Compound, System, Theory, Result
the third transition state in the aqueous cleavage of the Ti-N bond of Ti(OH)3-NHTi(OH)3 (a cluster model of the oxidised surface of a nitride of Ti) by HO2⁻ (keeping its O-O bond), "3 further explicit waters, etchant at 1 mol/L, a path on which the metal first binds the new group; at this point: H transfer", ωB97M-V/SMD//B3LYP-D4, Ti–N(leaving group) Wiberg bond index 0.44; IAO charge on the central Ti atom 1.46 e; intrinsic atomic orbital (IAO) charge of the departing nitrogen -0.95 e
first transition state in the aqueous cleavage of the Ti-N bond of Ti(OH)3-NHTi(OH)3 (a cluster model of the oxidised surface of a nitride of Ti) by oxalic acid, "3 further explicit waters, etchant at 1 mol/L, a path on which the metal first binds the new group; at this point: Ti-O forms", ωB97M-V/SMD//B3LYP-D4, Ti–N(leaving group) Wiberg bond index 0.46; IAO charge on the central Ti atom 1.39 e; intrinsic atomic orbital (IAO) charge of the departing nitrogen -0.91 e; Wiberg bond index (WBI) for the incipient Ti–O bond 0.05
second transition state in the aqueous cleavage of the Ti-N bond of Ti(OOH)(OH)2-NHTi(OH)3 (a cluster model of titanium nitride in peroxide) by HO2⁻ (keeping its O-O bond), "3 further explicit waters, etchant at 1 mol/L, a path on which the metal first binds the new group; at this point: H transfer", ωB97M-V/SMD//B3LYP-D4, Ti–N(leaving group) Wiberg bond index 0.45; IAO charge on the central Ti atom 1.38 e; intrinsic atomic orbital (IAO) charge of the departing nitrogen -0.95 e